Relaxed structures from a DFT study of interstitial O at the Si core of the basal 90° Shockley partial in SiC (P63mc)

They can include metastable forms and reference structures, such as a clean host or a free molecule. Learned potentials proposed many of the starting structures, and made any amorphous part.

The defect in the dipole's cell (C448OSi448, charge -1, net moment 1 μB), relaxed in r2SCAN:
897
Lattice="19.5304 -20.1947 -1.4829 17.7455 20.1947 1.5496 0 0 12.3107" pbc="T T T"
C 7.015 -2.984 -0.081
Si 5.339 -2.255 -0.097
C 19.141 -17.962 -0.003
Si 20.929 -17.339 -0.015
C 15.707 -15.415 0.009
C 21.003 -15.445 0.003
Si 17.479 -14.794 0.009
Si 22.791 -14.822 0.005
C 17.508 -12.901 0.023
C 22.823 -12.918 0.027
Si 15.741 -12.274 0.027
Si 21.05 -12.281 0.027
Si 26.393 -12.309 0.046
C 10.428 -10.426 0.027
C 15.737 -10.395 0.039
C 21.053 -10.388 0.041
Si 13.961 -9.784 0.038
Si 19.273 -9.756 0.044
Si 24.617 -9.746 0.046
C 8.647 -7.96 0.006
Si 10.418 -7.364 0.039
C 31.799 -5.28 0.026
Si 6.936 -4.858 -0.03
C 33.733 -2.797 0.011
Si 31.959 -2.095 0.006
C 32.42 -0.23 0.043
C 26.399 -10.393 0.05
C 13.937 -7.904 0.053
C 19.245 -7.861 0.058
C 24.606 -7.834 0.056
C 29.969 -7.814 0.052
Si 15.691 -7.26 0.06
Si 21.016 -7.229 0.059
Si 26.387 -7.18 0.058
C 10.41 -5.514 0.062
C 15.637 -5.376 0.08
C 20.956 -5.34 0.072
C 26.36 -5.271 0.067
Si 12.135 -4.823 0.083
Si 17.384 -4.727 0.08
Si 22.725 -4.692 0.073
Si 28.152 -4.597 0.063
C 12.081 -2.937 0.128
C 17.265 -2.835 0.097
C 22.599 -2.802 0.088
C 28.093 -2.676 0.081
Si 15.473 -2.219 0.113
Si 20.776 -2.187 0.09
Si 26.191 -2.087 0.11
C 15.243 -0.333 0.139
C 20.546 -0.305 0.1
Si 18.751 0.323 0.104
Si 24.034 0.364 0.129
Si 10.319 -2.411 0.155
C 25.843 -0.221 0.185
Si 13.421 0.28 0.191
C 9.897 -0.576 0.453
C 8.312 -0.561 1.104
Si 7.892 -2.395 1.444
C 2.95 -0.317 1.43
C 29.686 -0.202 1.414
Si 4.773 0.293 1.375
C 4.953 2.185 1.439
Si 6.789 2.77 1.443
Si 18.267 -17.328 1.534
C 23.671 -15.468 1.539
C 18.344 -15.436 1.545
Si 20.124 -14.808 1.545
Si 7.766 -7.358 1.54
C 7.78 -5.501 1.523
C 4.444 -2.878 1.454
Si 2.722 -2.214 1.462
Si 29.206 -2.05 1.534
Si 36.737 0.338 1.547
Si 31.481 0.393 1.524
C 31.618 2.285 1.543
Si 33.391 2.891 1.548
Si 28.181 2.986 1.547
C 6.829 4.679 1.497
Si 10.429 10.45 1.543
C 15.799 12.317 1.535
C 21.1 12.28 1.537
Si 17.584 12.935 1.533
Si 22.872 12.881 1.537
Si 12.233 13.002 1.527
C 17.647 14.827 1.515
C 22.91 14.759 1.515
Si 14.093 15.505 1.513
Si 19.438 15.452 1.508
C 19.565 17.35 1.481
Si 17.823 18 1.489
Si 14.841 -14.777 1.551
C 14.862 -12.894 1.562
C 20.159 -12.909 1.562
C 25.495 -12.942 1.578
Si 13.093 -12.279 1.564
Si 18.389 -12.28 1.565
Si 23.718 -12.291 1.57
C 13.088 -10.411 1.574
C 18.389 -10.392 1.579
C 23.725 -10.388 1.583
Si 11.311 -9.816 1.57
Si 16.613 -9.764 1.581
Si 21.942 -9.752 1.583
Si 27.291 -9.741 1.592
C 11.299 -7.953 1.579
C 16.583 -7.875 1.596
C 21.921 -7.851 1.595
C 27.293 -7.816 1.595
Si 13.05 -7.303 1.593
Si 18.346 -7.242 1.599
Si 23.699 -7.208 1.597
Si 29.078 -7.164 1.595
C 13.014 -5.428 1.617
C 18.284 -5.355 1.615
C 23.649 -5.314 1.609
C 29.091 -5.24 1.59
Si 9.541 -4.923 1.603
Si 14.746 -4.754 1.623
Si 20.043 -4.713 1.614
Si 25.428 -4.646 1.612
Si 30.924 -4.643 1.576
C 19.917 -2.822 1.627
C 25.315 -2.754 1.636
C 31.007 -2.745 1.56
Si 18.113 -2.201 1.635
Si 23.463 -2.158 1.632
Si 34.681 -2.176 1.553
C 17.9 -0.316 1.645
C 23.186 -0.283 1.649
C 34.961 -0.286 1.569
Si 21.398 0.335 1.635
C 10.511 2.086 1.647
C 15.929 2.204 1.638
C 21.24 2.228 1.616
C 26.439 2.373 1.608
Si 12.302 2.773 1.642
Si 17.693 2.839 1.622
Si 22.985 2.869 1.611
C 12.237 4.677 1.6
C 17.61 4.729 1.598
C 22.919 4.755 1.59
C 28.188 4.847 1.554
Si 8.633 5.293 1.561
Si 14.02 5.338 1.597
Si 19.376 5.365 1.592
Si 24.67 5.407 1.579
Si 29.952 5.443 1.564
C 8.641 7.225 1.555
C 13.991 7.246 1.575
C 19.337 7.259 1.575
C 24.645 7.284 1.571
C 29.956 7.314 1.573
Si 12.205 7.874 1.568
Si 17.558 7.883 1.573
Si 22.871 7.884 1.571
Si 28.18 7.907 1.571
C 12.206 9.788 1.551
C 17.549 9.775 1.556
C 22.857 9.759 1.56
Si 15.775 10.416 1.552
Si 21.09 10.393 1.555
Si 26.397 10.369 1.566
C 9.558 -3.092 1.666
C 14.644 -2.861 1.651
Si 12.863 -2.261 1.676
Si 16.094 0.31 1.667
C 12.571 -0.377 1.758
Si 26.633 0.514 1.789
Si 10.704 0.185 1.89
Si 7.499 0.206 2.752
C 5.631 -0.361 2.884
Si 28.805 0.522 2.941
Si 6.936 -4.858 3.048
C 7.015 -2.984 2.997
Si 5.339 -2.256 2.981
C 0.299 -0.301 3.012
Si 2.099 0.323 2.983
C 7.694 2.106 2.972
C 2.264 2.215 3.001
Si 4.073 2.829 2.988
Si 5.94 5.337 3.038
Si 22.073 15.419 3.046
C 16.907 17.365 3.031
C 19.124 -17.966 3.069
Si 20.92 -17.343 3.06
C 15.701 -15.422 3.087
C 20.997 -15.448 3.079
Si 17.473 -14.799 3.087
Si 22.788 -14.824 3.081
C 17.505 -12.905 3.101
C 22.821 -12.919 3.104
Si 15.74 -12.277 3.104
Si 21.047 -12.283 3.104
Si 26.394 -12.309 3.124
C 10.428 -10.426 3.106
C 15.736 -10.397 3.117
C 21.053 -10.389 3.118
C 26.4 -10.393 3.128
Si 13.961 -9.784 3.117
Si 19.272 -9.758 3.12
Si 24.62 -9.743 3.124
C 8.646 -7.961 3.084
C 13.937 -7.904 3.131
C 19.244 -7.863 3.135
C 24.612 -7.828 3.133
C 29.973 -7.821 3.133
Si 10.418 -7.365 3.117
Si 15.691 -7.26 3.137
Si 21.016 -7.229 3.136
Si 26.396 -7.17 3.135
C 10.41 -5.514 3.14
C 20.955 -5.34 3.15
C 26.377 -5.253 3.142
C 31.813 -5.308 3.117
Si 28.175 -4.561 3.121
C 33.747 -2.804 3.096
C 28.169 -2.585 3.102
Si 31.975 -2.14 3.096
C 32.281 -0.258 3.07
Si 34.071 0.354 3.081
C 34.231 2.246 3.087
C 29.026 2.383 3.072
Si 9.549 2.695 3.139
Si 25.575 2.949 3.145
Si 30.777 2.935 3.085
C 9.533 4.63 3.118
C 14.932 4.715 3.14
C 20.271 4.738 3.133
C 25.547 4.818 3.123
C 30.823 4.813 3.098
Si 11.323 5.303 3.13
Si 16.707 5.357 3.134
Si 22.03 5.376 3.127
Si 27.307 5.444 3.101
C 11.313 7.227 3.109
C 16.669 7.257 3.114
C 21.994 7.264 3.112
C 27.297 7.311 3.108
Si 9.534 7.873 3.094
Si 14.884 7.881 3.111
Si 20.22 7.882 3.111
Si 25.522 7.897 3.109
C 9.538 9.795 3.083
C 14.88 9.781 3.093
C 20.207 9.767 3.096
C 25.511 9.762 3.104
Si 13.103 10.431 3.086
Si 18.438 10.406 3.092
Si 23.739 10.377 3.097
C 13.122 12.346 3.07
C 18.457 12.302 3.075
C 23.739 12.252 3.081
Si 20.235 12.917 3.072
Si 14.917 12.956 3.071
C 20.292 14.806 3.052
C 14.974 14.851 3.055
Si 16.78 15.47 3.051
C 15.636 -5.377 3.157
Si 12.135 -4.823 3.16
Si 17.383 -4.727 3.157
Si 22.724 -4.692 3.151
C 12.081 -2.937 3.205
C 17.264 -2.836 3.174
C 22.596 -2.802 3.165
Si 10.319 -2.411 3.233
Si 15.472 -2.218 3.19
Si 20.775 -2.187 3.166
Si 26.198 -2.063 3.167
C 15.242 -0.333 3.216
C 20.55 -0.304 3.172
Si 18.752 0.323 3.179
Si 24.017 0.36 3.198
C 13.241 2.173 3.193
C 18.594 2.217 3.162
C 23.859 2.255 3.151
Si 15.014 2.822 3.173
Si 20.349 2.85 3.152
C 25.774 -0.229 3.26
Si 13.421 0.28 3.268
C 9.897 -0.576 3.53
C 8.313 -0.561 4.181
C 4.444 -2.879 4.532
Si 7.892 -2.395 4.522
Si 2.722 -2.214 4.541
C 2.954 -0.319 4.508
C 29.672 -0.194 4.509
Si 4.775 0.293 4.454
C 4.955 2.184 4.517
Si 6.789 2.77 4.521
Si 18.262 -17.329 4.61
C 23.67 -15.469 4.615
C 18.341 -15.437 4.623
Si 14.839 -14.779 4.628
Si 20.122 -14.809 4.622
C 14.862 -12.895 4.64
C 20.158 -12.91 4.639
Si 13.092 -12.28 4.641
Si 18.388 -12.281 4.642
Si 23.718 -12.291 4.646
Si 11.311 -9.817 4.648
Si 7.767 -7.359 4.617
C 7.78 -5.501 4.601
C 31.008 -2.756 4.64
Si 34.677 -2.178 4.634
Si 29.212 -2.033 4.618
C 34.904 -0.286 4.623
Si 36.705 0.336 4.613
Si 31.432 0.385 4.595
C 31.605 2.276 4.621
Si 33.373 2.884 4.625
Si 28.172 2.993 4.625
C 6.83 4.679 4.575
C 28.186 4.852 4.636
Si 8.633 5.292 4.639
Si 29.952 5.439 4.64
C 8.641 7.224 4.632
C 24.642 7.294 4.65
Si 12.206 7.873 4.645
Si 22.869 7.888 4.649
Si 28.181 7.907 4.649
C 12.208 9.787 4.629
C 17.549 9.775 4.634
C 22.856 9.761 4.638
Si 10.43 10.446 4.623
Si 15.775 10.415 4.63
Si 21.089 10.394 4.632
Si 26.397 10.368 4.644
C 15.798 12.317 4.613
C 21.099 12.281 4.615
Si 17.584 12.935 4.611
Si 22.872 12.881 4.615
Si 12.24 12.986 4.612
C 17.646 14.828 4.594
C 22.91 14.759 4.593
Si 14.1 15.495 4.595
Si 19.438 15.452 4.586
C 19.565 17.348 4.559
Si 17.822 17.998 4.568
C 25.494 -12.942 4.655
C 13.087 -10.412 4.652
C 18.389 -10.392 4.656
C 23.726 -10.387 4.659
Si 16.612 -9.765 4.658
Si 21.942 -9.751 4.659
Si 27.292 -9.741 4.669
C 11.299 -7.953 4.657
C 16.583 -7.876 4.673
C 21.922 -7.85 4.672
C 27.294 -7.815 4.672
Si 13.05 -7.303 4.671
Si 18.345 -7.242 4.676
Si 23.701 -7.206 4.674
Si 29.078 -7.161 4.668
C 13.014 -5.428 4.695
C 18.283 -5.356 4.692
C 23.654 -5.312 4.684
C 29.09 -5.229 4.66
Si 9.541 -4.923 4.68
Si 14.746 -4.754 4.701
Si 20.041 -4.713 4.691
Si 25.435 -4.641 4.685
Si 30.924 -4.649 4.656
C 9.558 -3.092 4.744
C 14.644 -2.86 4.729
C 19.913 -2.822 4.702
C 25.33 -2.75 4.7
Si 18.111 -2.2 4.712
Si 23.466 -2.155 4.702
C 17.897 -0.315 4.72
C 23.172 -0.283 4.724
Si 16.093 0.31 4.743
Si 21.39 0.336 4.712
C 10.511 2.086 4.725
C 15.929 2.205 4.715
C 21.235 2.229 4.693
C 26.432 2.378 4.683
Si 12.303 2.773 4.72
Si 17.693 2.84 4.699
Si 22.98 2.87 4.685
C 12.238 4.677 4.678
C 17.61 4.729 4.675
C 22.917 4.758 4.667
Si 14.02 5.337 4.674
Si 19.377 5.366 4.669
Si 24.665 5.421 4.658
C 13.992 7.246 4.653
C 19.337 7.259 4.652
C 29.957 7.312 4.65
Si 17.558 7.883 4.65
Si 12.863 -2.261 4.753
C 12.572 -0.377 4.835
Si 26.65 0.51 4.809
Si 10.705 0.185 4.968
Si 7.5 0.206 5.83
C 5.632 -0.361 5.962
Si 28.819 0.517 6.025
C 7.694 2.106 6.049
C 19.133 -17.963 6.141
Si 20.924 -17.341 6.134
Si 6.936 -4.858 6.125
C 7.015 -2.984 6.074
Si 5.339 -2.256 6.058
C 0.288 -0.301 6.076
Si 2.094 0.322 6.054
C 2.262 2.215 6.074
Si 4.072 2.828 6.063
Si 5.94 5.336 6.115
C 14.977 14.849 6.137
C 20.291 14.806 6.13
Si 22.073 15.418 6.124
Si 16.78 15.47 6.131
C 16.904 17.367 6.112
C 15.702 -15.419 6.166
C 21.001 -15.447 6.155
Si 17.475 -14.796 6.165
Si 22.79 -14.823 6.157
C 17.506 -12.903 6.18
C 22.822 -12.918 6.18
Si 15.739 -12.276 6.181
Si 21.049 -12.282 6.18
Si 26.393 -12.309 6.201
C 10.428 -10.427 6.184
C 15.736 -10.397 6.194
C 21.053 -10.388 6.194
C 26.4 -10.393 6.204
Si 13.961 -9.784 6.194
Si 19.272 -9.756 6.196
Si 24.619 -9.744 6.201
C 8.647 -7.96 6.162
C 13.937 -7.904 6.209
C 19.244 -7.862 6.211
C 24.611 -7.829 6.21
C 29.972 -7.821 6.207
Si 10.418 -7.365 6.195
Si 15.691 -7.26 6.215
Si 21.015 -7.229 6.213
Si 26.395 -7.173 6.211
C 10.41 -5.514 6.218
C 15.636 -5.376 6.235
C 20.954 -5.34 6.225
C 26.375 -5.257 6.216
C 31.811 -5.309 6.199
Si 12.135 -4.823 6.238
Si 17.383 -4.727 6.235
Si 22.722 -4.693 6.224
Si 28.173 -4.565 6.195
C 22.59 -2.804 6.233
C 33.741 -2.803 6.178
C 28.163 -2.594 6.173
Si 20.77 -2.186 6.239
Si 26.196 -2.068 6.237
Si 31.967 -2.139 6.176
C 20.534 -0.305 6.245
C 32.253 -0.255 6.155
Si 34.05 0.354 6.156
C 18.591 2.217 6.239
C 34.224 2.245 6.163
C 23.851 2.256 6.226
C 29.02 2.381 6.158
Si 9.549 2.695 6.217
Si 20.346 2.851 6.229
Si 30.773 2.934 6.162
Si 25.561 2.962 6.209
C 9.533 4.631 6.195
C 14.933 4.714 6.218
C 20.27 4.739 6.21
C 25.542 4.827 6.197
C 30.821 4.812 6.176
Si 11.324 5.303 6.208
Si 16.708 5.357 6.211
Si 22.029 5.378 6.204
Si 27.303 5.447 6.179
C 11.313 7.227 6.187
C 16.67 7.256 6.192
C 21.994 7.265 6.191
C 27.296 7.313 6.187
Si 9.534 7.872 6.172
Si 14.885 7.88 6.189
Si 20.219 7.882 6.189
Si 25.521 7.898 6.189
C 9.538 9.793 6.161
C 14.882 9.78 6.172
C 20.206 9.767 6.174
C 25.511 9.762 6.183
Si 13.105 10.427 6.167
Si 18.437 10.406 6.17
Si 23.738 10.377 6.175
C 13.126 12.337 6.154
C 18.456 12.302 6.153
C 23.739 12.253 6.158
Si 20.234 12.917 6.15
Si 14.918 12.954 6.151
C 12.081 -2.937 6.283
C 17.265 -2.835 6.252
Si 10.319 -2.411 6.311
Si 15.473 -2.218 6.269
C 15.244 -0.333 6.294
C 25.784 -0.229 6.309
Si 13.422 0.28 6.346
Si 18.745 0.323 6.254
Si 24.008 0.361 6.261
C 13.241 2.173 6.271
Si 15.014 2.821 6.251
C 9.898 -0.576 6.608
C 8.313 -0.561 7.259
Si 4.773 0.293 7.529
C 4.444 -2.878 7.61
Si 7.892 -2.395 7.599
Si 2.722 -2.213 7.618
C 2.95 -0.318 7.582
C 4.953 2.185 7.593
Si 6.789 2.77 7.598
C 19.562 17.35 7.638
Si 17.818 17.999 7.646
Si 18.285 -17.319 7.682
C 23.671 -15.468 7.693
C 18.353 -15.428 7.699
Si 14.842 -14.774 7.707
Si 20.13 -14.804 7.697
C 14.86 -12.892 7.718
C 20.162 -12.906 7.716
C 25.495 -12.942 7.733
Si 13.09 -12.28 7.719
Si 18.393 -12.273 7.718
Si 23.718 -12.291 7.724
C 13.087 -10.412 7.73
C 18.391 -10.387 7.732
C 23.725 -10.388 7.736
Si 11.311 -9.816 7.726
Si 16.613 -9.764 7.735
Si 21.941 -9.752 7.736
Si 27.291 -9.741 7.746
C 11.299 -7.952 7.734
C 21.919 -7.851 7.749
C 27.292 -7.817 7.749
Si 7.767 -7.358 7.695
Si 13.05 -7.303 7.749
Si 29.077 -7.165 7.742
C 7.78 -5.501 7.679
C 29.088 -5.242 7.731
Si 30.92 -4.645 7.736
C 30.998 -2.747 7.723
Si 34.669 -2.176 7.715
Si 29.193 -2.063 7.701
C 34.921 -0.285 7.682
C 29.645 -0.217 7.651
Si 36.716 0.339 7.681
Si 31.422 0.394 7.696
C 31.605 2.279 7.7
C 26.409 2.401 7.745
Si 33.379 2.887 7.704
Si 28.164 2.994 7.701
C 6.829 4.679 7.652
C 22.915 4.758 7.745
C 28.183 4.851 7.715
Si 8.633 5.292 7.716
Si 19.377 5.365 7.747
Si 24.665 5.414 7.74
Si 29.951 5.438 7.717
C 8.641 7.224 7.71
C 13.992 7.246 7.731
C 19.337 7.259 7.73
C 24.643 7.289 7.731
C 29.956 7.311 7.728
Si 12.206 7.873 7.724
Si 17.558 7.883 7.728
Si 22.87 7.886 7.728
Si 28.18 7.906 7.727
C 12.207 9.787 7.708
C 17.549 9.775 7.712
C 22.856 9.76 7.716
Si 10.43 10.446 7.699
Si 15.775 10.415 7.709
Si 21.089 10.393 7.71
Si 26.397 10.369 7.722
C 15.798 12.318 7.694
C 21.1 12.281 7.692
Si 17.583 12.936 7.69
Si 22.872 12.881 7.693
Si 12.239 12.986 7.691
C 17.645 14.829 7.673
C 22.91 14.759 7.671
Si 14.097 15.496 7.675
Si 19.437 15.452 7.665
C 16.583 -7.875 7.751
Si 18.346 -7.241 7.753
Si 23.697 -7.21 7.751
C 13.014 -5.428 7.773
C 18.285 -5.355 7.77
C 23.645 -5.317 7.76
Si 9.541 -4.923 7.758
Si 14.746 -4.754 7.779
Si 20.043 -4.712 7.769
Si 25.423 -4.652 7.754
C 9.558 -3.092 7.821
C 14.644 -2.86 7.807
C 19.917 -2.82 7.782
C 25.299 -2.765 7.755
Si 12.863 -2.261 7.831
Si 18.113 -2.2 7.791
Si 23.449 -2.156 7.768
C 17.901 -0.315 7.801
C 23.141 -0.284 7.779
Si 16.094 0.31 7.823
Si 21.373 0.336 7.78
C 10.511 2.086 7.802
C 15.929 2.204 7.793
C 21.23 2.23 7.769
Si 12.303 2.773 7.798
Si 17.693 2.839 7.778
Si 22.974 2.873 7.761
C 12.238 4.677 7.756
C 17.61 4.729 7.754
Si 14.021 5.337 7.752
C 12.572 -0.377 7.913
Si 26.563 0.537 7.86
Si 10.705 0.185 8.046
Si 7.499 0.206 8.907
C 5.63 -0.361 9.039
Si 28.629 0.525 9.022
Si 5.339 -2.255 9.136
Si 2.096 0.324 9.13
C 7.693 2.106 9.127
Si 4.073 2.829 9.14
C 19.139 -17.959 9.223
Si 20.929 -17.338 9.214
C 15.737 -15.373 9.243
C 21.003 -15.444 9.234
Si 17.498 -14.771 9.242
Si 22.791 -14.822 9.236
C 8.647 -7.96 9.24
Si 6.936 -4.858 9.203
C 7.015 -2.984 9.152
C 28.078 -2.676 9.196
C 0.291 -0.298 9.151
C 32.315 -0.22 9.223
Si 34.11 0.367 9.215
C 2.263 2.217 9.151
C 29.016 2.349 9.237
C 34.256 2.261 9.235
Si 30.786 2.925 9.244
Si 5.94 5.337 9.192
Si 9.534 7.873 9.25
C 9.538 9.795 9.239
Si 13.103 10.431 9.247
Si 18.438 10.406 9.248
C 13.122 12.346 9.237
C 18.458 12.302 9.231
C 23.739 12.252 9.236
Si 20.235 12.917 9.228
Si 14.916 12.958 9.232
C 20.292 14.806 9.207
C 14.972 14.854 9.22
Si 22.073 15.419 9.201
Si 16.777 15.472 9.211
C 16.899 17.369 9.193
C 17.517 -12.887 9.257
C 22.824 -12.917 9.258
Si 15.743 -12.274 9.258
Si 21.05 -12.281 9.259
Si 26.393 -12.309 9.279
C 10.428 -10.427 9.261
C 15.737 -10.395 9.271
C 21.053 -10.388 9.273
C 26.399 -10.393 9.282
Si 13.961 -9.783 9.271
Si 19.273 -9.756 9.275
Si 24.616 -9.747 9.279
C 13.937 -7.904 9.286
C 19.244 -7.861 9.29
C 24.605 -7.835 9.288
C 29.969 -7.815 9.287
Si 10.418 -7.364 9.272
Si 15.691 -7.26 9.293
Si 21.016 -7.229 9.291
Si 26.386 -7.181 9.289
C 10.41 -5.514 9.295
C 15.637 -5.376 9.313
C 20.956 -5.339 9.304
C 26.355 -5.272 9.291
C 31.796 -5.28 9.289
Si 12.135 -4.823 9.316
Si 17.384 -4.727 9.313
Si 22.724 -4.692 9.304
Si 28.145 -4.598 9.254
C 17.266 -2.835 9.33
C 22.599 -2.799 9.318
C 33.72 -2.788 9.265
Si 15.473 -2.218 9.346
Si 20.776 -2.185 9.321
Si 26.147 -2.086 9.283
Si 31.935 -2.098 9.273
C 20.548 -0.302 9.332
C 25.674 -0.244 9.322
Si 18.751 0.323 9.337
Si 23.952 0.361 9.316
C 13.241 2.173 9.348
C 18.593 2.217 9.319
C 23.842 2.257 9.304
Si 9.549 2.696 9.294
Si 15.014 2.822 9.329
Si 20.347 2.85 9.309
Si 25.565 2.938 9.296
C 9.533 4.63 9.273
C 14.933 4.714 9.296
C 20.27 4.737 9.289
C 25.544 4.809 9.284
C 30.817 4.806 9.255
Si 11.323 5.303 9.286
Si 16.707 5.357 9.289
Si 22.029 5.376 9.284
Si 27.302 5.44 9.26
C 11.313 7.227 9.264
C 16.669 7.257 9.27
C 21.994 7.263 9.269
C 27.295 7.308 9.265
Si 14.884 7.881 9.267
Si 20.219 7.881 9.267
Si 25.521 7.897 9.268
C 14.88 9.781 9.25
C 20.207 9.766 9.252
C 25.511 9.761 9.261
Si 23.739 10.377 9.253
C 12.081 -2.936 9.361
Si 10.319 -2.411 9.388
C 15.244 -0.333 9.372
Si 13.421 0.28 9.424
C 9.897 -0.576 9.686
C 8.312 -0.561 10.337
Si 4.772 0.294 10.607
C 4.444 -2.878 10.687
Si 7.892 -2.395 10.677
Si 2.722 -2.213 10.695
C 2.949 -0.317 10.66
C 28.138 -0.274 10.718
C 4.953 2.185 10.671
Si 6.788 2.77 10.676
C 6.829 4.679 10.73
C 17.646 14.828 10.75
C 22.91 14.759 10.748
Si 19.438 15.452 10.742
C 19.564 17.35 10.714
Si 17.821 18 10.722
Si 18.292 -17.316 10.771
C 23.671 -15.467 10.771
C 18.357 -15.425 10.779
Si 14.849 -14.766 10.784
Si 20.132 -14.802 10.779
C 14.863 -12.887 10.796
C 20.163 -12.905 10.795
C 25.495 -12.942 10.811
Si 13.091 -12.279 10.796
Si 18.394 -12.273 10.799
Si 23.718 -12.291 10.803
C 13.087 -10.411 10.806
C 18.391 -10.387 10.813
C 23.725 -10.389 10.815
Si 11.311 -9.816 10.803
Si 16.613 -9.763 10.814
Si 21.941 -9.752 10.815
Si 27.29 -9.741 10.825
C 11.299 -7.952 10.812
C 16.583 -7.875 10.829
C 21.92 -7.85 10.828
C 27.289 -7.817 10.827
Si 7.767 -7.358 10.772
Si 13.05 -7.303 10.826
Si 18.346 -7.241 10.832
Si 23.698 -7.209 10.829
Si 29.072 -7.157 10.823
C 7.78 -5.501 10.756
C 18.285 -5.355 10.848
C 23.65 -5.313 10.84
C 29.065 -5.225 10.815
Si 9.541 -4.923 10.835
Si 20.043 -4.712 10.847
Si 25.43 -4.648 10.841
Si 30.874 -4.583 10.811
C 30.875 -2.621 10.798
Si 34.679 -2.171 10.788
Si 28.853 -2.034 10.781
C 34.936 -0.275 10.77
Si 36.727 0.343 10.762
Si 31.813 0.556 10.807
C 26.44 2.296 10.824
C 31.721 2.395 10.78
Si 22.978 2.869 10.844
Si 28.166 2.965 10.776
Si 33.458 2.958 10.782
C 12.237 4.677 10.833
C 17.61 4.729 10.832
C 22.916 4.755 10.826
C 28.178 4.83 10.792
Si 8.633 5.293 10.794
Si 14.02 5.337 10.83
Si 19.377 5.365 10.826
Si 24.666 5.412 10.819
Si 29.946 5.433 10.793
C 8.641 7.225 10.788
C 13.991 7.246 10.808
C 19.337 7.259 10.808
C 24.643 7.287 10.808
C 29.953 7.308 10.805
Si 12.205 7.874 10.802
Si 17.558 7.883 10.806
Si 22.87 7.885 10.806
Si 28.179 7.906 10.804
C 12.206 9.788 10.786
C 17.549 9.775 10.79
C 22.857 9.759 10.793
Si 10.429 10.45 10.778
Si 15.775 10.416 10.786
Si 21.09 10.393 10.788
Si 26.397 10.369 10.799
C 15.799 12.318 10.77
C 21.1 12.281 10.77
Si 17.584 12.936 10.767
Si 22.873 12.881 10.77
Si 12.233 13.002 10.776
Si 14.088 15.508 10.757
C 13.014 -5.428 10.85
Si 14.746 -4.754 10.856
C 9.558 -3.091 10.899
C 14.644 -2.86 10.884
C 19.918 -2.821 10.86
C 25.325 -2.747 10.859
Si 12.863 -2.261 10.909
Si 18.113 -2.2 10.869
Si 23.463 -2.155 10.86
C 17.901 -0.315 10.88
C 23.182 -0.28 10.89
Si 16.095 0.31 10.901
Si 21.392 0.335 10.877
Si 26.474 0.394 10.864
C 10.511 2.086 10.88
C 15.93 2.204 10.871
C 21.235 2.228 10.852
Si 12.303 2.773 10.875
Si 17.693 2.839 10.856
C 12.572 -0.377 10.991
O 30.294 0.21 10.997
Si 10.704 0.185 11.123
Si 7.499 0.206 11.985
C 5.63 -0.361 12.117
Si 29.13 0.533 12.099
C 0.293 -0.298 12.236
Si 2.097 0.324 12.211
C 7.693 2.106 12.204
C 2.265 2.217 12.232
Si 4.073 2.83 12.22
Si 34.161 0.365 12.348
C 34.268 2.264 12.325
C 29.034 2.369 12.3
Si 30.806 2.961 12.318
C 25.552 4.798 12.35
C 30.825 4.826 12.332
Si 5.941 5.337 12.271
Si 27.305 5.439 12.334
C 11.313 7.227 12.342
C 16.669 7.257 12.347
C 21.994 7.263 12.346
C 27.296 7.307 12.341
Si 9.533 7.874 12.327
Si 14.884 7.881 12.344
Si 20.219 7.881 12.344
Si 25.522 7.897 12.343
C 9.537 9.796 12.316
C 14.88 9.781 12.327
C 20.207 9.766 12.329
C 25.512 9.761 12.338
Si 13.103 10.431 12.322
Si 18.438 10.405 12.325
Si 23.739 10.377 12.33
C 13.124 12.344 12.309
C 18.458 12.301 12.308
C 23.74 12.252 12.314
Si 20.235 12.917 12.305
Si 14.918 12.957 12.306
C 20.292 14.806 12.285
C 14.974 14.853 12.291
Si 22.073 15.419 12.279
Si 16.779 15.472 12.286
C 16.905 17.369 12.266
C 13.241 2.173 12.426
C 18.594 2.217 12.397
C 23.861 2.253 12.384
Si 9.549 2.695 12.372
Si 15.014 2.822 12.406
Si 20.349 2.85 12.388
Si 25.584 2.922 12.368
C 9.533 4.63 12.351
C 14.933 4.715 12.374
C 20.27 4.737 12.367
Si 11.323 5.303 12.363
Si 16.707 5.357 12.367
Si 22.029 5.375 12.362
